According to harmonic transition-state theory on r²SCAN+rVV10//rev-vdW-DF2, *Ru(CO)4 → *Ru(CO)3 + *CO on Ru(0001) (CO precoverage 7.9 nm⁻²) (lateral cell area: 1.02 nm²) (remark: the same calculation in rev-vdW-DF2 missed its lab check on clean surfaces' barriers; a ligand is bound by another atom than usual; only an estimate, as no saddle converged; may be too fast, as any rise to the separated fragments isn't counted) has a log10 of the forward rate constant in s⁻¹ (200 °C) of 9.4, a log10 of the forward rate constant in s⁻¹ (300 °C) of 9.9 and a log10 of the forward rate constant in s⁻¹ (400 °C) of 10.3. According to harmonic transition-state theory on RPBE//rev-vdW-DF2, the step CH3OH* → CH3* + OH* on the (211) surface of iridium precovered with 1.6 (EtCp) per nm² (lateral cell area: 1.82 nm²) has a log10 of the forward rate constant in s⁻¹ (200 °C) of -3.3, a log10 of the forward rate constant in s⁻¹ (300 °C) of -0.5, a log10 of the forward rate constant in s⁻¹ (400 °C) of 1.5, a log10 of the backward rate constant in s⁻¹ (300 °C, per site at unit coverages) of -10.1 and a log10 of the reaction probability per collision from the gas (300 °C, if the layer doesn't block it) of -16.6. At the harmonic transition-state theory on rev-vdW-DF2 level, the reaction Rh(acac)(cod)* → Rh(CH3C(O)CHC(CH2)O)(cod)* + H* on Rh(211) precovered with 5.6 Al per nm² (1.78 nm² cell, acac: acetylacetonate, cod: 1,5-cyclooctadiene) (remark: this method missed its lab check on clean surfaces' barriers; it may split as it lands; may be too fast, as any rise to the separated fragments isn't counted) shows a log10 of the forward rate constant in s⁻¹ (200 °C) of 8.8, a log10 of the forward rate constant in s⁻¹ (300 °C) of 9.6 and a log10 of the forward rate constant in s⁻¹ (400 °C) of 10.1. According to harmonic transition-state theory on r²SCAN+rVV10//rev-vdW-DF2, Ni(PF3)2* dissociation to Ni(PF3)* + PF3* on NiAl(100)-Al (remark: the same calculation in rev-vdW-DF2 missed its lab check on barriers; the barrier may be far too high, as the top wasn't joined to the reactant; no saddle, as the path falls straight to the products) has a log10 of the forward rate constant in s⁻¹ (200 °C) of 4.5, a log10 of the forward rate constant in s⁻¹ (300 °C) of 6.0, a log10 of the forward rate constant in s⁻¹ (400 °C) of 7.0 and a log10 of the backward rate constant in s⁻¹ (300 °C, per site at unit coverages) of -3.2.